At the PBEsol on rescaled r²SCAN geometries level, the bound B–vacancy pair, with the vacancy on the Hf site, in hafnium carbide HfC [Fm-3m] (B coordinated to 4 C, host C in off-lattice positions) (remark: not checked against measurements; the lone vacancy reconstructs, with host C displaced off the lattice sites) shows a binding energy of interstitial B to the vacancy (positive if they attract, without zero-point energy) of 5.19 eV and a binding energy of interstitial B to the vacancy (positive if they attract, with zero-point energy from r2SCAN) of 5.22 eV.

At the PBEsol on rescaled r²SCAN geometries level, the bound B–vacancy pair, with the vacancy on the Ir site, in iridium oxide IrO2 [P4_2/mnm] (B in 3-fold O coordination) (remark: not checked against measurements) shows a binding energy of interstitial B to the vacancy (positive if they attract, without zero-point energy) of 4.57 eV and a binding energy of interstitial B to the vacancy (positive if they attract, with zero-point energy from r2SCAN) of 4.56 eV.